With r2SCAN meta-GGA, we obtain for S transport along the Σ11 (113)/[11̄0] symmetric tilt grain boundary in face-centred cubic Ag (remark: this method missed its lab check) a migration barrier of the pair of substitutional S and a vacancy on Ag sites (along [1-10]) of 0.52 eV, a migration barrier of the pair of substitutional S and a vacancy on Ag sites (along [33-2]) of 0.72 eV, a migration barrier of the S interstitial or interstitialcy (along [1-10]) of 0.73 eV and a migration barrier of the S interstitial or interstitialcy (along [33-2]) of 0.90 eV. With rev-vdW-DF2, we obtain for the reaction SiHBr2* → SiHBr* + Br* on W(110) (remark: this method missed its lab check) an activation barrier from the adsorbed reactant of 0.00 eV. With ωB97X-D3(BJ), we obtain for the transition state of the gas-phase oxidative addition Ru(cymene) + H2S → RuH(cymene)(SH) (singlet path; cymene: p-cymene) (remark: spin-contaminated) a magnitude of the imaginary frequency of 549 cm-1, a total Hirshfeld charge on the first reactant's atoms of -0.07 e and a magnitude of the net spin population on the first reactant's atoms of 0.06. With PBEsol on HSE06 geometries, we obtain for the v(Ga)–In(Ga) pair in monoclinic Ga₂O₃ (charge -1, spin 1, on the Ga site with 4 O at a mean 1.84 Å and the Ga site with 6 O at a mean 2.00 Å, about Cs symmetry, nucleus: Ga with 6 O at 1.91 to 2.09 Å, 1.98 Å from the atom with the most spin, mean of 2 alike) a quadrupole coupling eQVzz/h of ⁶⁹Ga of 10.9 MHz and a net spin on the atom (in its Voronoi cell) of -0.005 electrons. With RPBE ΔSCF on r²SCAN+rVV10 geometries, we obtain for a C atom (in C2H5Zn; bonded to 2 H, C and Zn) of the adsorbed product of the step ZnEt2 → ZnEt* + Et* on adsorbate-free Co (0001) facet (coverage 1.19 × 10¹⁴ cm⁻²) (remark: its lab check passed, but had no case like this; the product may have lower forms; the hole is probably overscreened in this small cell) a core-level C 1s binding energy (from the Fermi level, calibrated to one measured line) of 283.37 eV. Calculations on the band of the bend of SiH bonded to two Cl and Ge (the higher in wavenumber of 2 such; one mode per cell) at the reacting site after the step SiH2Cl2(g) → SiHCl2* + H* (at the two atoms of one dimer (bare Ge and bare Ge)) on pristine Ge(001)(2×1) (cell area 2.6 nm²) with rev-vdW-DF2 (remark: not checked against measurements; the product may have lower forms) yield an infrared intensity (per cell, field normal to the surface) of 0.0 km/mol. With harmonic transition-state theory on r²SCAN+rVV10//rev-vdW-DF2, we obtain for the reaction SiN(CH3)2* → N(CH3)2* + Si* on Ru/Si-terminated CsCl-type RuSi(110) precovered with 6.2 C per nm² (surface cell area 0.97 nm²) (remark: the same calculation in rev-vdW-DF2 missed its lab check on clean surfaces' barriers; the surface itself rearranges; the saddle has no imaginary mode on a rigid slab; the layer rearranges into a higher form than its reference, and a lower one may exist; may include a further rebuilding of the surface; the barrier may be too low, as DFT didn't follow the whole path; the saddle is mainly another motion than the bond's breaking) a log10 of the backward rate constant in s⁻¹ (300 °C, per site at unit coverages) of -0.8. With rev-vdW-DF2, we obtain for AlH(CH3)2 adsorbed on Al-terminated RuAl(100) precovered with 1.9 chd per nm² (1.61 nm² cell, chd: 1,3-cyclohexadiene) (remark: this method missed its lab check on clean surfaces; the clean surface's cell may differ in width) a change in adsorption energy from the clean surface (positive if weaker) of -0.07 eV. With HSE06 on r²SCAN+rVV10 geometries, we obtain for polar orthorhombic (Pca21) Hf0.5Zr0.5O2 with Sr on 3.12% of the cation sites and compensating vacancies on 1.56% of the O sites ((111) film at 0% biaxial strain, one quasi-random Zr16Hf15SrO63 cell, uniform polarization reversal with the polar and spacer layers swapping roles) (remark: not checked against measurements) a switching barrier of 55.0 meV per formula unit. Calculations on a vacant O site near the interface of SiO₂ on 4H-SiC (0001) and (000-1) (5.2 Å into the amorphous SiO2 from interface 1, the Si face, (0001), of 4H-SiC against SiO2, total charge 0, reaction: Si-Si + a free H atom → Si• + H-Si, or a bridge of H) with r²SCAN+rVV10 (remark: one path at one site in one model; more than one step, with one saddle converged; not checked against measurements) yield an energy of the transition state relative to the neutral site alone and a free H atom of -0.11 eV. With optB86b-vdW on r²SCAN geometries, we obtain for Sn diffusing by the vacancy mechanism in cubic TiN (Fm3̄m, no. 225) (substitutional on the N site, paired with V_N) (remark: not checked against measurements; activation energies built on it missed their lab check) a migration barrier (in all three dimensions) of 3.08 eV and a top of the highest hop in which the guest moves (above the lowest guest-vacancy pair) of 1.72 eV. Calculations on rock-salt MgO with 4 B for Mg and 2 Mg vacancies in 16 formula units (lowest arrangement found, stress-free, space group Cm) with r²SCAN+rVV10 (remark: not checked against measurements; the rock-salt cell is partly reconstructed) yield a share of O in the valence band edge of 0.96, a share of O in the conduction band edge of 0.55, a share of Mg in the conduction band edge of 0.26 and a share of B in the conduction band edge of 0.18. With LAK on r²SCAN geometries, we obtain for an O atom (bonded to 4 Zn; 2.91 Å from the defect) at an O vacancy holding two H (charge 0; as two H on metals; the missing O was bonded to 4 Zn; nearest metals Zn at 1.6 Å, Zn at 1.8 Å, Zn at 2.3 Å, Zn at 2.6 Å and Zn at 3.4 Å) in amorphous gallium-zinc oxide (1:2 Ga:Zn) (remark: such values missed their lab check; a learned potential made the glass) a quadrupole coupling C_Q of ¹⁷O of 1.66 MHz. With r2SCAN meta-GGA, we obtain for RhSi (P213) (B20 structure, in shear on (001) along [110], other stresses relaxed) a true shear stress (at 1.4% shear strain) of 1.44 GPa, a true shear stress (at 3.5% shear strain) of 3.57 GPa, a true shear stress (at 7% shear strain) of 6.99 GPa, a true shear stress (at 10.5% shear strain) of 10.1 GPa, a true shear stress (at 14% shear strain) of 12.7 GPa and a true shear stress (at 17.5% shear strain) of 14.8 GPa. With rev-vdW-DF2 with HSE06 band edges, we obtain for the Re(Hf) defect in ordered Hf₀.₅Zr₀.₅O₂ (P2₁, no. 4) (ordered alloy, elemental reference states for all atomic chemical potentials) (remark: not checked against measurements) a formation energy with Fermi level in mid gap of 7.55 eV and a most stable charge with Fermi level in mid gap of 1 e. With r²SCAN+rVV10, we obtain for a single titanium adatom on the (110) surface of molybdenum with half a monolayer of oxygen ordered (2×1) in threefold hollow sites (with any surface reaction taken into account) (remark: this method missed its lab check; it reacts with the surface, and a lower structure may well be missing) a binding energy against the free atom (positive if bound) of 5.05 eV. Calculations on V_O defect in the interface region of Al₂SiO₅ on GaN(0001) (3.0 Å into the amorphous Al2SiO5 from interface 1, the Ga face, (0001), of GaN against Al2SiO5, total charge +1, reaction: H in the O vacancy → the vacancy + H on a nearby anion) with r²SCAN + harmonic transition-state theory (remark: one path at one site in one model; the products have a lower arrangement; only H's modes are counted; no tunnelling; not checked against measurements) yield a kinetic isotope effect on the reverse rate, hydrogen over deuterium (at 125 °C) of 4.5 and a kinetic isotope effect on the reverse rate, hydrogen over deuterium (at 400 °C) of 2.6. Calculations on the reaction Rh(hfac)(CO)₂* → Rh(CF₃C(O)CC(CF₃)O)(CO)₂* + H* on Rh(111) precovered with 11.4 Al per nm² (1.57 nm² cell, hfac: hexafluoroacetylacetonate) with harmonic transition-state theory on rev-vdW-DF2 (remark: this method missed its lab check on clean surfaces' barriers; the surface itself rearranges; it may split as it lands; the layer has a lower arrangement that the search missed; the layer rearranges into a higher form than its reference, and a lower one may exist; the search may have missed a lower arrangement of the layer; may be too fast, as any rise to the separated fragments isn't counted) yield a log10 of the forward rate constant in s⁻¹ (200 °C) of -8.6, a log10 of the forward rate constant in s⁻¹ (300 °C) of -4.8 and a log10 of the forward rate constant in s⁻¹ (400 °C) of -2.2. Calculations on Ga on Si's site next to vanadium (V, which isn't a vacancy) on Si's site in 4H-SiC (P63mc) (4H polytype, charge -1, spin 1/2, on the hexagonal site of Si and the quasi-cubic site of Si, about Cs symmetry, nucleus: Ga with 4 C at 1.99 to 2.02 Å, part of the defect, 3.08 Å from the atom with the most spin) with r²SCAN on HSE06 geometries (remark: rough, as it's sensitive to the k-mesh; the isotropic part lacks core polarization; in a test radical the isotropic part was over 25% off the all-electron value) yield an isotropic ⁶⁹Ga hyperfine coupling a of 1.64 MHz and an axial ⁶⁹Ga hyperfine coupling b (A∥ = a + 2b) of -2.54 MHz. Calculations on an In atom (bonded to 5 O; 2.97 Å from the defect) at an O vacancy with one H 2.5 Å away (charge -1; as H on metal; the missing O was bonded to 4 In; the metals nearest to the vacant site are In at 1.9 Å, In at 2.0 Å, In at 2.5 Å, In at 2.7 Å and Ga at 3.6 Å) in InGaZnO₄ (amorphous, low density, 5.53 g/cm³) with HSE06 on r²SCAN geometries (remark: such values missed their lab check, which had only other elements; a learned potential made the glass; metals trap two of the electrons, and in HSE06 such forms are almost never as stable as charge +1; includes a lasting rearrangement of the glass; the sign means little, as η is near 1) yield a quadrupole coupling C_Q of ¹¹⁵In of -306 MHz. With rev-vdW-DF2, we obtain for CCCC(CF)O adsorbate on Al/Cu-terminated θ-phase CuAl₂(101) (remark: the surface itself rearranges) a shortest bond from adsorbate C to surface Al of 1.96 Å, a shortest bond from adsorbate C to surface Cu of 2.12 Å, a shortest bond from adsorbate O to surface Al of 1.84 Å, a longest C-C bond length within the adsorbate of 1.45 Å, a C-O bond length within the adsorbate of 1.35 Å and a C-F bond length within the adsorbate of 1.38 Å. With optB86b-vdW on r²SCAN geometries, we obtain for Nb diffusing by the vacancy mechanism in hexagonal TaB₂ (P6/mmm, no. 191) (substitutional on the Ta site, paired with V_Ta) (remark: not checked against measurements) a solute-vacancy binding energy (positive if they attract) of -0.01 eV. Calculations on the v(Hf)–Si(Hf) pair in tetragonal HfSiO₄ (I4₁/amd, no. 141) (charge 0, spin 1, about C1 symmetry, nucleus: Hf with 8 O at 1.99 to 2.37 Å, 2.37 Å from the atom with the most spin) with DD-PBE0 on HSE06 geometries yield a net spin on the atom (in its Voronoi cell) of -0.009 electrons. With r2SCAN meta-GGA, we obtain for the 12 O atoms (those within 4 Å of the defect) at an O vacancy (charge 0; the missing O was bonded to 4 Zn; nearest metals Zn at 1.6 Å, Zn at 1.8 Å, Zn at 1.9 Å, Zn at 2.1 Å and Zn at 3.5 Å) in amorphous indium-zinc oxide (1:3 In:Zn) (remark: not checked against measurements; a learned potential made the glass) a mean initial-state O 1s binding-energy shift (relative to the same atoms without the defect) of 0.15 eV. With PBEsol on r²SCAN+rVV10 geometries, we obtain for a substrate-free HfO₂ film with a thickness of 10 cation layers, cut parallel to the (111) plane of the polar Pca21 crystal (bulk polarization along c, pristine surfaces) (remark: not checked against measurements; includes the effect of the field from its faces' net charge) an excess energy per surface area (mean of both faces, relative to the crystal) of 1.605 J/m² and an energy relative to the bulk monoclinic (P21/c) phase of 285.0 meV per cation. Calculations on a free-standing HfO₂ slab (parent phase: antipolar orthorhombic Pbca, orientation: (001), cation layers: 6) (indexed on a 10.0 × 5.2 × 5.0 Å cell, clean surfaces, 1 La substituting for Hf and 1 interstitial H per 52 Å² cell, dopants in the subsurface cation layer) with LDA on r²SCAN+rVV10 geometries (remark: not checked against measurements; includes a move of the H to the surface) yield a solution energy (taking up hexagonal La2O3 and H2O and giving off monoclinic HfO2) of -0.826 eV per La and a change on doping in the vacuum-level step (face near the dopants minus far face) of -0.94 eV. Calculations on a Si atom (bonded to 3 O at 1.63 to 1.67 Å and 1 Si at 2.37 Å; 1.4 Å from the defect's centre; 2.5 Å into the amorphous SiO2 from the interface) at an O vacancy (charge 0; 3.1 Å into the amorphous SiO2 from the interface) in a stack of amorphous SiO₂ with an amorphous Al₂O₃ overlayer with PBEsol ΔSCF on HSE06 geometries (remark: atoms' shifts narrowly missed their lab check; one small model of the interface; the frozen core made Si's shifts 12% too large in test molecules) yield a core-level Si 2p binding-energy shift (relative to the mean line inside the amorphous SiO2 without the defect) of -0.50 eV, an initial-state part of the Si 2p shift (relative to the mean line inside the amorphous SiO2 without the defect) of 0.04 eV and a final-state (screening) part of the Si 2p shift (relative to the mean line inside the amorphous SiO2 without the defect) of -0.54 eV. Calculations on TiF(OH)₃(H₂O)₂⁻ (aq) (octahedral, one unpaired electron) with ωB97M-V/SMD//B3LYP-D4 with 12 explicit outer waters yield a total intrinsic atomic orbital charge on the outer waters of -0.30 e. With binary-encounter-Bethe (BEB) theory on G0W0 levels//ωB97X-D3(BJ), we obtain for gaseous MgF(NH2) (name: amidofluoromagnesium) (remark: not checked against measurements) a total electron-impact ionization cross section at 10 eV of 0.0982 Å², a total electron-impact ionization cross section at 12 eV of 0.391 Å², a total electron-impact ionization cross section at 15 eV of 1.05 Å², a total electron-impact ionization cross section at 20 eV of 2.52 Å², a total electron-impact ionization cross section at 30 eV of 4.48 Å² and a total electron-impact ionization cross section at 50 eV of 6.17 Å². With r2SCAN meta-GGA, we obtain for Cl interstitial in 3:2:1 (In:Ga:Zn) amorphous In-Ga-Zn oxide (charge -1, as a chloride ion, with Cl bonded to In at 2.60 Å, In at 2.85 Å) (remark: a learned potential made the glass) a highest harmonic wavenumber of the defect's atoms, with the host held of 240 cm-1 and a Bader charge of that Cl of -0.68 e. Calculations on the band of the bend of OH bonded to Si (the higher in wavenumber of 2 such; one mode per cell) at the reacting site before the step Ta-O-H* + HfCl4 → Ta-O-HfCl3* + HCl (earlier: TaCl5 binds at O-H and loses Cl as HCl, then H2O replaces the grafted group's Cl with OH, releasing HCl (four times)) on low-cristobalite SiO₂(101) (single-silanol coverage: 4.9 nm⁻²) (cell area 1.6 nm²) with r²SCAN+rVV10 (remark: such values missed their lab check in r2SCAN+rVV10) yield a harmonic wavenumber of 1123 cm-1 and a harmonic wavenumber with D in place of H of 825 cm-1. With PBEsol ΔSCF on r²SCAN geometries, we obtain for C on B's site next to C on N's site in h-BN (P63/mmc) (at the measured lattice, charge 0, atom: C with 1 C at 1.37 Å and 2 B at 1.50 Å, part of the defect) (remark: such values missed their lab check) a core-level C 1s binding-energy shift (relative to C on N's site at charge -1) of 2.74 eV.